compound  space group  system  method  result
K4NaNi3F12  Im-3m  -  r²SCAN+U  average Bader volume of K 17.7 Å3; average Bader volume of Na 7.0 Å3; average Bader volume of Ni 8.1 Å3; average Bader volume of F 13.5 Å3
BaSnTe2  P4/mmm  119Sn Mössbauer parameters  r²SCAN+rVV10  isomer shift at Sn nuclei (CaSnO3 or SnO2 standard) 3.65 mm/s; ΔE_Q(Sn) -0.05 mm/s; EFG V_zz (Sn) 0.55 ×10²¹ V/m²; Sn-site field-gradient asymmetry parameter 0.00